monoclinic Y2Ge2O7 (yttrium pyrogermanate) in C2/m, #12 by r2SCAN meta-GGA => bulk modulus 132 GPa
monoclinic Cu3 Nb1 O16 P4 in Pm, #6 by r2SCAN meta-GGA => bulk modulus 47 GPa
tetragonal Ru4 Ta1 Ti3 in I4/mmm, #139 by r2SCAN meta-GGA => bulk modulus 242 GPa
monoclinic La2 Na1 O6 Ru1 in P2_1/c, #14 by r2SCAN meta-GGA => bulk modulus 116 GPa
hexagonal Al2 B6 Mg1 in P6/mmm, #191 by r2SCAN meta-GGA => bulk modulus 187 GPa
rhombohedral La5 S8 Y3 in R-3m, #166 by r2SCAN meta-GGA => bulk modulus 89 GPa
SrIr2GaGe in P4/nmm by r2SCAN meta-GGA => bulk modulus 135 GPa
La2IrGe2 in C2/m by r2SCAN meta-GGA => bulk modulus 80 GPa
tetragonal Nb2 Pd9 Sc1 in I4/mmm, #139 by r2SCAN meta-GGA => bulk modulus 190 GPa
1T-TiSeS in P3m1, #156 by r2SCAN+rVV10 => bulk modulus 39 GPa
NaSmP4O12 in P21/c by r2SCAN meta-GGA => bulk modulus 53 GPa
monoclinic In1 Sr2 Zn3 in Cm, #8 by r2SCAN meta-GGA => bulk modulus 38 GPa
C10H2F4 in P21/c by r2SCAN+rVV10 => bulk modulus 14 GPa
Y2Pt6Sn in C2/m by r2SCAN meta-GGA => bulk modulus 162 GPa
HfRh4Zn2Si in P4/mmm by r2SCAN meta-GGA => bulk modulus 216 GPa
Sc2Rh4Ir2C in I4/mmm by r2SCAN meta-GGA => bulk modulus 241 GPa
hexagonal Ba1 Cu2 Pd3 in P6/mmm, #191 by r2SCAN meta-GGA => bulk modulus 105 GPa
monoclinic As2 Mg1 Se4 in C2/m, #12 by r2SCAN meta-GGA => bulk modulus 30 GPa
triclinic C4H8Br4STe in P-1, #2 by r2SCAN+rVV10 => bulk modulus 11 GPa
InSn2Sb in I-42d by r2SCAN+rVV10 => bulk modulus 42 GPa
rhombohedral Mg1 Pd4 Sc2 Zn1 in R-3m, #166 by r2SCAN meta-GGA => bulk modulus 122 GPa
orthorhombic Nb1 Zr1 in Pmmn, #59 by r2SCAN meta-GGA => bulk modulus 117 GPa
orthorhombic Al1 Mg2 Sr1 in Cmcm, #63 by r2SCAN meta-GGA => bulk modulus 33 GPa
tetragonal In2 Te8 Zn5 in I-4m2, #119 by r2SCAN+rVV10 => bulk modulus 42 GPa
La5AgZn4 in P4/mmm by r2SCAN meta-GGA => bulk modulus 50 GPa
orthorhombic Cu1 Lu1 O3 in Pnma, #62 by r2SCAN meta-GGA => bulk modulus 152 GPa
tetragonal Cu2 Si4 Ta1 Ti1 in P4mm, #99 by r2SCAN meta-GGA => bulk modulus 162 GPa
RbZn4(BO3)3 in P2/c by r2SCAN meta-GGA => bulk modulus 62 GPa
monoclinic F2 Ge2 Ho3 Li1 O8 in C2/c, #15 by r2SCAN meta-GGA => bulk modulus 110 GPa
TiV2Te6 in C2/m by r2SCAN+rVV10 => bulk modulus 35 GPa
Zr5Mn4Ir in P4/mmm by r2SCAN meta-GGA => bulk modulus 97 GPa
tetragonal Nb3 Pt1 Ta4 in P4/mmm, #123 by r2SCAN meta-GGA => bulk modulus 210 GPa